First-principles data

formula	symmetry	case	method	remark	result	measured
Si4SO7	R3	-	PBEsol	-	density 3.914 g/cm³; mean distance to the nearest neighbour 1.781 Å; lattice constant a 7.174 Å; lattice constant c 7.321 Å; mean distance from the Si site to its 7 nearest neighbours 2.060 Å	-
LaAuO2	Pnnm	-	HSE06	-	density 8.922 g/cm³; mean distance to the nearest neighbour 2.115 Å; lattice constant a 5.573 Å; lattice constant b 6.450 Å; lattice constant c 3.809 Å; mean distance from the O site to its first shell of neighbours 2.000 Å	-
TiNbO4	I-4m2	-	r²SCAN	-	density 4.570 g/cm³; mean distance to the nearest neighbour 1.997 Å; lattice constant a 3.905 Å; lattice constant c 9.757 Å; mean distance from the Ti site to its 6 nearest neighbours 2.010 Å	-
Li3Ba2SrAsSb2	Amm2	-	r²SCAN	-	density 4.320 g/cm³; mean distance to the nearest neighbour 3.094 Å; lattice constant a 4.834 Å; lattice constant b 13.84 Å; lattice constant c 8.060 Å; mean distance from the Li site to its 12 nearest neighbours 3.445 Å	-
Ag2MoTe4	I-42m	-	rev-vdW-DF2	doubtful	density 6.370 g/cm³	-
Sc3HfCo4	Pmmm	spins alternating (100) planes	PBEsol	-	density 7.778 g/cm³; mean distance to the nearest neighbour 2.643 Å	-
WMo3SSe7	Pm	-	r²SCAN+D3(BJ)	-	density 7.240 g/cm³; mean distance to the nearest neighbour 2.495 Å; lattice constant a 5.690 Å; lattice constant b 3.286 Å; lattice constant c 12.96 Å; β of the conventional cell 90.00 °	-
VRe7	P4/mmm	-	r²SCAN	-	density 19.27 g/cm³; mean distance to the nearest neighbour 2.646 Å; lattice constant a 4.331 Å; lattice constant c 6.220 Å; mean distance from the Re site to its 8 nearest neighbours 2.672 Å	-
ZrGeO4	C2/m	-	r²SCAN	-	density 4.840 g/cm³; mean distance to the nearest neighbour 1.841 Å; lattice constant a 12.19 Å; lattice constant b 3.857 Å; lattice constant c 7.165 Å; β of the conventional cell 111.8 °	-
Sn4SSe3	P4/mmm	-	PBEsol	-	density 6.011 g/cm³; mean distance to the nearest neighbour 2.919 Å; lattice constant a 4.173 Å; lattice constant c 11.80 Å; mean distance from the Sn site to its 6 nearest neighbours 2.951 Å	-
NbRu6Si5	Cmmm	-	r²SCAN	-	density 8.940 g/cm³; mean distance to the nearest neighbour 2.530 Å; lattice constant a 4.171 Å; lattice constant b 12.52 Å; lattice constant c 5.973 Å; mean distance from the Nb site to its 14 nearest neighbours 2.762 Å	-
Ti4ZnSiC2	P-6m2	-	r²SCAN	-	density 4.832 g/cm³; mean distance to the nearest neighbour 2.270 Å; lattice constant a 3.048 Å; lattice constant c 13.20 Å; mean distance from the Zn site to its 12 nearest neighbours 2.949 Å	-
CuZnScSe3	Cm	-	r²SCAN	-	density 4.780 g/cm³; mean distance to the nearest neighbour 2.447 Å; lattice constant a 7.088 Å; lattice constant b 12.30 Å; lattice constant c 7.022 Å; β of the conventional cell 111.2 °	-
MgCd2Y3Au2Ag	Ama2	-	r²SCAN	-	density 8.287 g/cm³; mean distance to the nearest neighbour 2.875 Å; lattice constant a 7.967 Å; lattice constant b 13.27 Å; lattice constant c 7.715 Å	-
Al2In4N3As3	Amm2	-	r²SCAN+D3(BJ)	-	density 5.561 g/cm³; mean distance to the nearest neighbour 2.212 Å; lattice constant a 5.293 Å; lattice constant b 3.720 Å; lattice constant c 23.66 Å	-
BiMnO3	R3	-	PBEsol	not the ground state	density 8.721 g/cm³; mean distance to the nearest neighbour 2.012 Å; lattice constant a 5.525 Å; lattice constant c 13.48 Å; mean distance from the Mn site to its 6 nearest neighbours 2.002 Å	BiMnO3 (perovskite): density 8.43 g/cm³ (from unit-cell volume)